Computed values

rev-vdW-DF2 gives SnO (Pmn21) a relative energy E_rel (reference: Cmc21 structure) of -39.52 meV per atom.
PET-MAD-S 1.6 (machine-learned potential) predicts that Bi1 Pd1 (No. 14) has a relative energy E_rel (reference: Cmc21 structure) of -3.46 meV per atom.